Simulation summary

* (12-30)-oriented Ca2Mg12Pt7 surface (#174): r²SCAN surface formation energy 1.03 J m-2
* (110)-oriented Pd6CuSb surface (#225): r²SCAN surface formation energy 1.50 J m-2